Within RPBE, the Σ3 (110)/(114)[1-10] asymmetric tilt grain boundary in CsCl-type NiAl (remark: not checked against measurements) is found to have a γ<sub>GB</sub> of 0.682 J m⁻². the asymmetric 22.6° grain boundary (13 -11 3)/(7 13 -9) (Σ13) in fcc Ir was studied in r²SCAN (remark: not checked against measurements), where its γ<sub>GB</sub> equals 1.63 J m⁻². Within r²SCAN+rVV10, the reaction Si-Si + H2O → Si-OH + H-Si of one molecule with one Si-Si bond in Si-rich a-SiN:H with 13 at.% H (Si<sub>52</sub>N<sub>56</sub>H<sub>16</sub> model) (reaction at one typical bond 2.5 Å long, with 3 N and 1 Si around the attacked silicon and 3 N and 1 Si around the outgoing one, whose remaining bonds lie 81°, 109° and 133° from the reacting bond) (remark: the glass is a bond-switching model; the attacked bond doesn't fully break) is found to have a change in zero-point energy from the isolated gas molecule and empty glass to the transition state of -0.03 eV and a ZPE correction to ΔE<sub>rxn</sub> (relative to the separated gas molecule and glass) of 0.08 eV. Within rev-vdW-DF2//r²SCAN+rVV10, HfCp2Me2 adsorbed on amorphous Si2N2O with 1.7 NH2, 3.4 OH and 3.4 NH per nm² (coverage 0.85 per nm², intact) (remark: not checked against measurements; one small patch, and a learned potential made the glass; the surface is metastable, as it has a lower form) is found to have an adsorption energy (negative if bound) of -0.81 eV. The etch step (*N)2(*NH)SnF + HF(g) → (*N)2SnF2···*NH2 (HF adding across the Sn-N back bond (to *NH); Sn in place of the reacting Si atom) on β-Si<sub>3</sub>N<sub>4</sub>(0001) slab capped with 6.0 NH<sub>2</sub>/nm² and 6.0 NH/nm² (1.50 nm² surface cell) was studied in transition-state theory on RPBE//r²SCAN+rVV10 (remark: r2SCAN+rVV10 missed its lab check on barriers; the saddle may be that of another motion), where its log₁₀[r(1 Torr, 250 °C)/s⁻¹] for reaction from the gas phase (r per free site) equals -1.7, its log₁₀[r(1 Torr, 600 °C)/s⁻¹] for reaction from the gas phase (r per free site) equals -0.2, its log10(k/s⁻¹) for barrier crossing from the adsorbed state at 25 °C equals -1.9, its log10(k/s⁻¹) for barrier crossing from the adsorbed state at 250 °C equals 4.2 and its log10(k/s⁻¹) for barrier crossing from the adsorbed state at 600 °C equals 7.4. interstitial H in amorphous In-Zn oxide (In:Zn = 1:3) (Fermi level at the conduction band minimum, against ½H2) was studied in r²SCAN (remark: a learned potential made the glass; the activation energy is too high, to judge by measurements), where its std. dev. over samples of the combined lowest formation energy and long-range migration barrier, charge +1 equals 0.10 eV. the Ge–H bond-breaking reaction between the OH⁻ anion and the Ge model cluster GeH<sub>2</sub>(GeH<sub>3</sub>)-H with water as solvent (3 extra explicit H2O, [etchant] = 1 M, direct route, no adduct) was studied in PBE0-D3(BJ)/SMD//B3LYP-D4 (remark: this method missed its lab check; no saddle was found, so a constrained structure stands in for it), where its Gibbs energy of the first transition state relative to the separated reactants (Ge-O forms, Ge-H breaks and H transfer, 25 °C) equals 130.5 kJ/mol. the third transition state in the aqueous cleavage of the Si-N bond of Si(OH)3-N(SiH3)2 (a cluster model of silicon nitride) by HF with H3PO4 (3 further explicit waters, etchant at 1 mol/L, its parts already together, associative path; at this point: H transfer) was studied in ωB97M-V/SMD//B3LYP-D4, where its Wiberg bond index of the Si–N bond to the leaving group equals 0.60, its IAO-derived charge of the silicon center equals 1.88 e and its leaving-nitrogen IAO charge equals -1.23 e. Within r²SCAN, a Zn atom (bonded to 4 O; 4.00 Å from the defect) at interstitial H (charge -1; as H on metal; nearest metals Zn at 1.7 Å, In at 1.9 Å, Zn at 2.3 Å, In at 2.7 Å and In at 3.3 Å) in amorphous mixed oxide of indium, gallium and zinc in the atomic proportions 3:1:1 (remark: not checked against measurements; a learned potential made the glass; usually not the lowest form at this charge; includes a lasting rearrangement of the glass; without the cell's charged background, about 0.2 eV higher per unit of positive charge; with the core hole its sign may differ) is found to have a Zn 1s binding energy shift without final-state effects, relative to the Zn average in the defect-free film of -0.28 eV and an initial-state Zn 1s core-level shift (CLS) from the same atom's binding energy in the pristine structure of -0.14 eV. Within PBEsol ΔSCF on r²SCAN+rVV10 geometries, a C atom (in C4H10Ga; bonded to 3 H and C; one of 2 alike) of the adsorbed product of the step O-H* + GaEt3 → O-GaEt2* + C2H6 on hydroxyl-terminated α-Al<sub>2</sub>O<sub>3</sub>(0001) at a bridging OH coverage of 15.3 nm⁻² (coverage = 0.73/nm2) (remark: its lab check passed, but had no case like this; the product may have lower forms) is found to have a binding energy E<sub>b</sub> of the carbon 1s level with respect to the vacuum level of the surface without adsorbates (calibrated to one measured line) of 288.75 eV. Within HSE06 on r²SCAN+rVV10 geometries, layered hexagonal (held flat) Al0.67Sc0.33N with Lu on 12.5% of the cation sites (stress-free, one quasi-random Al26Sc16Lu6N48 cell) (remark: not checked against measurements) is found to have a highest occupied level relative to that of the wurtzite phase, aligned at the anions of 1.23 eV and a LUMO level relative to the wurtzite phase's LUMO, aligned at the anions of -0.77 eV. Within HSE06 (partly with r²SCAN force constants) + T-matrix and Boltzmann transport, an oxygen interstitial defect in B3 aluminum antimonide (1E20 defects/cc, defect charge -2, free-carrier scattering off) (remark: the same calculation in r2SCAN missed its lab check on dopants that give free carriers; the defect's scattering is probably a little low) is found to have a κ<sub>lat</sub> at 300 K with defect-induced IFC changes alone (defect mass set to zero) of 20.1 W m⁻¹ K⁻¹. gaseous Ru(Me-amd) (name: (N,N'-dimethylacetamidinato)ruthenium) was studied in r²SCAN-D4//ωB97X-D3(BJ) (remark: not checked against measurements; a ground state's spin is unsure), where its ionization energy (adiabatic) equals 5.57 eV, its VEA equals 0.62 eV and its adiabatic EA equals 0.72 eV. Within ωB97M-V without VV10//ωB97X-D3(BJ), gaseous SiMe2(nBu) (name: butyldimethylsilicon) is found to have a dipole moment of 0.58 D. An O atom (neighbours Ga at 1.87 Å (which has 4 O), Ga at 2.04 Å (4 O), In at 2.16 Å (4 O); 1.81 Å from the defect) at an O vacancy (charge +2; the missing O was bonded to 3 In and 1 Ga; nearest metals Ga at 2.1 Å, In at 2.3 Å, In at 2.6 Å, In at 2.6 Å and Ga at 3.3 Å) in InGaZnO<sub>4</sub> (amorphous, low density, 5.53 g/cm³) was studied in r²SCAN (remark: not checked against measurements; a learned potential made the glass; includes a lasting rearrangement of the glass; without the cell's charged background, about 0.2 eV higher per unit of positive charge; with the core hole its sign may differ), where its O 1s binding energy shift without final-state effects, relative to the O average in the defect-free film equals 0.93 eV and its initial-state O 1s core-level shift (CLS) from the same atom's binding energy in the pristine structure equals 1.19 eV. niobium metal (Nb) [Im-3m] (fully relaxed (110)[1-11] shear deformation) was studied in RPBE, where its shear stress (true) at 1.4% applied shear strain equals 0.43 GPa, its shear stress (true) at 3.5% applied shear strain equals 0.83 GPa, its shear stress (true) at 7% applied shear strain equals 2.02 GPa, its shear stress (true) at 10.5% applied shear strain equals 3.50 GPa, its shear stress (true) at 14% applied shear strain equals 4.92 GPa and its shear stress (true) at 17.5% applied shear strain equals 6.10 GPa. Within r²SCAN on r²SCAN+rVV10 geometries, intact adsorbed SiHCl3 on bare C54-TiSi2(001) (coverage 0.64 per nm²) (remark: the thin slab distorts; the surface is metastable, as it has a lower form; at best metastable, as a reacted form is lower) is found to have a work function (WF) of the surface with the adsorbed species of 3.53 eV. Within PBEsol on rescaled r²SCAN geometries, a freestanding 1.39-nm-thick (110)-oriented thin film of copper (Cu) [Fm-3m] (11 ML thick) is found to have a DOS at E<sub>F</sub> of 0.281 states/(eV atom). [010](101) slip in platinum monogermanide (PtGe) [Pnma] (slip between adjacent atomic layers 1.60 Å apart, cell setting with b < a < c) was studied in RPBE on r²SCAN geometries (remark: not checked against measurements), where its γ<sub>us</sub> (normal relaxation only) equals 551 mJ/m². Within HSE06 ΔSCF on r²SCAN+rVV10 geometries, a C atom (in C11H13Hf; bonded to 3 H and Hf) of the adsorbed product of the step O-H* + HfCp2Me2 → O-Hf(C5H5)2Me* + CH4 on α-cristobalite SiO<sub>2</sub>(101) surface with 4.9 single silanol groups per nm² (coverage = 0.61/nm2) (remark: its lab check passed, but had no case like this; the product may have lower forms) is found to have a binding energy E<sub>b</sub> of the carbon 1s level with respect to the vacuum level of the surface without adsorbates (calibrated to one measured line) of 288.88 eV. a regular Zn-O bond near the interface of amorphous HfO2 on amorphous InGaZn4O7 (1.9 Å into the amorphous InGaZn4O7 from interface 2, total charge 0, reaction: among the atoms of Zn-O + HF, a step that breaks Zn-O, Zn-F, O-Hf, Hf-O and O-H and forms Zn-F, O-Hf, O-H and Hf-O) was studied in r²SCAN+rVV10 (remark: one path at one site in one model; a more direct path may be much lower; may include a change elsewhere in the stack; an end point may not be fully relaxed; not checked against measurements), where its forward reaction barrier equals 1.23 eV and its activation energy of the reverse reaction equals 0.83 eV. the reactant complex of the gas-phase reaction HfCpCl3 + Si(OH)(CH3)(OSiH3)2 → Hf(OSi(CH3)(OSiH3)2)Cl3 + CpH (singlet; second reactant: a molecular model of a silanol beside a methyl; surface modeled: a low-k organosilicate) was studied in ωB97X-D3(BJ), where its H–C distance (bond formed in the reaction) equals 3.41 Å and its Mayer bond order for the hydrogen–carbon bond established in the course of the reaction equals 0.00. Within B3LYP-D4/C-PCM, the first transition state in the aqueous cleavage of the Ge-Ge bond of GeH3-GeH3 (a cluster model of germanium) by OH⁻ (3 further explicit waters, etchant at 1 mol/L, direct path with no adduct; at this point: Ge-O forms, Ge-Ge breaks and H transfer) is found to have a length of the Ge–Ge bond to the leaving group of 3.008 Å, a modulus of the imaginary frequency ω<sub>i</sub> of 62 1/cm, a r(Ge–O, forming) of 1.944 Å and an angle θ between the incipient bond and the bond to the leaving group (LG) of 176 °. Within r²SCAN on r²SCAN+rVV10 geometries, the reaction Si-H + CH3OH → Si-OCH3 + H2 of one molecule with one Si-H bond in hydrogenated amorphous silicon carbonitride (a-SiCN:H, 39 at.% H, Si<sub>36</sub>N<sub>22</sub>C<sub>28</sub>H<sub>54</sub> cell) (at the bond with the lowest TS energy found) (remark: barely checked against measurements; the glass is a bond-switching model; probably about 0.2 eV too low, to judge by coupled cluster on molecules) is found to have a ΔE‡ relative to the molecule's lowest minimum beside the bond of 1.53 eV.